Simulation summary

Zn vacancy with added H near the interface of amorphous Al2O3 on ZnO(11-20), 2.3 Å into the ZnO from interface 1 / HSE (remark: one site in one model; shallow levels aren't counted) / preferred charge state in the p-type limit (Fermi level at the ZnO VBM) 2 e / most stable defect charge when the Fermi energy is at the bottom of the ZnO conduction band -1 e